{"compound": "amorphous Si63Al37 oxide", "method": "DFT-r2SCAN", "remark": "a learned potential made the glass", "low-frequency dielectric constant": 4.784}
{"compound": "glassy 50.9In2O3-34.3Ga2O3-14.8WO3 (mol%)", "method": "DFT-r2SCAN", "remark": "a learned potential made the glass", "low-frequency dielectric constant": 14.631}
{"compound": "glassy 44.9Al2O3-24.6B2O3-30.5SiO2 (mol%)", "method": "DFT-r2SCAN", "remark": "a learned potential made the glass", "low-frequency dielectric constant": 5.746}
{"compound": "glassy Si0.59Al0.41O0.77N0.683", "method": "DFT-r2SCAN", "remark": "a learned potential made the glass", "low-frequency dielectric constant": 8.020}